Calculated properties

formula	case	theory	remark	result
gas-phase dissociation Mn(EtCp) → Mn + EtCp	-	B2GP-PLYP-D3(BJ)//ωB97X-D3(BJ)	not checked against measurements	bond dissociation energy D_0 2.28 eV
solid Cu(C8H13N2)2 (C8H13N2 has SMILES CN=C(C)C=C1CCC[N-]1)	molecular crystal, space group Pbca, 8 formula units per primitive cell, an ordered model of a disordered crystal	rev-vdW-DF2	this method missed its lab check on differences between like compounds; this functional's sublimation energies depend on the pseudopotentials	sublimation energy at 0 K without ZPE 143.9 kJ/mol; sublimation enthalpy at 298 K, estimated as the static lattice energy magnitude minus 2RT 138.9 kJ/mol; cohesive energy of the crystal relative to unrelaxed molecules 147.7 kJ/mol; single-molecule energy change on optimisation in vacuo from the solid-state geometry -3.8 kJ/mol
hydroxylated α-Al2O3(1-102), with 4.1 terminal OH and 4.1 bridging OH per nm²	recoil ejection of OH from the surface, recoil group: whole OH, direction: outward normal, surface attachment: 1 O-Al bond, depth of group's O below highest atom: 0.75 Å, cell: 1.22 nm², temperature: 0 K	r2SCAN molecular dynamics	not checked against measurements; the fragment may still share charge with the slab where its flight was stopped; the threshold for a recoil of one of its atoms alone could be quite different	threshold recoil energy 6.94 eV; ratio of threshold recoil energy to frozen-atom removal energy 1.12
the coincidence interface of Cu(111) with Mo(110)	matched at 10:8 surface cells, rotated by 5.3°, Mo strained by 0.3% and -1.7%	r2SCAN	an idealized interface	lowest formation energy of an interfacial Cu vacancy (against bulk Cu) 0.99 eV; lowest formation energy of an interfacial Cu interstitial (against bulk Cu) 2.62 eV
HCl adsorbed on bare zinc-blende ZnS(110)	molecular adsorption, coverage 0.82 nm⁻²	r2SCAN+rVV10	-	deformation energy of the surface 0.16 eV; adsorbate contribution to the deformation energy 0.07 eV; interaction energy between the distorted adsorbate and distorted surface -0.82 eV; E_ads,nl (nonlocal dispersion part of the adsorption energy) -0.14 eV; ΔZPE_ads 0.04 eV; harmonic wavenumber of the highest-frequency adsorbate mode 2024 cm-1
a-In-Zn-O (cation ratio In:Zn = 1:1)	O atom (of a hydroxyl; neighbours In at 2.15 Å (which has 6 O), In at 2.24 Å (5 O), In at 2.36 Å (6 O); H at 1.065 Å; 1.06 Å from the defect) at interstitial H (charge +1; as a hydroxyl; nearest metals In at 2.6 Å, In at 2.6 Å, In at 2.7 Å, In at 2.8 Å and In at 2.8 Å), convolved with a 1 eV broadening function, energies calibrated on the observed peak of ZnO	r2SCAN with half a core hole	such values missed their lab check; a learned potential made the glass; includes a lasting rearrangement of the glass	O K-edge onset energy (σ = 0.25 Mb) 532.26 eV; O K-edge XAS centroid (528–548 eV) 539.77 eV; O K-edge XANES peak energy (peak 1 of 3) 534.0 eV; energy position of oxygen K-edge XANES peak 2 of 3 538.3 eV; energy of the 3rd of 3 absorption maxima at the oxygen K edge 541.9 eV
H-terminated 4H-SiC(11-20) (apart from the reaction site)	band of the Si-H stretch of SiH bonded to three C (the lower in wavenumber of 2 such; one mode per cell) at the reacting site before the step SiH4(g) → SiH3* + H* (at two bonded surface atoms (bare Si and bare C)), simulation cell of 1.1 nm²	PBEsol	not checked against measurements	IR intensity per cell with the field normal to the surface 24 km/mol
the reaction Ir(cod)Cp(g) + 1/2 chd(g) → Ir(s) + cod(g) + 1/2 C6H6(g) + CpH(g)	chd: 1,3-cyclohexadiene, cod: 1,5-cyclooctadiene	RPBE//rev-vdW-DF2	this method missed its lab check, putting depositions too far uphill	electronic energy of reaction -0.52 eV; thermodynamic driving force as ΔG of reaction at 200 °C, each gas at 1 bar -1.46 eV; thermodynamic driving force as ΔG of reaction at 300 °C, each gas at 1 bar -1.65 eV; thermodynamic driving force as ΔG of reaction at 400 °C, each gas at 1 bar -1.84 eV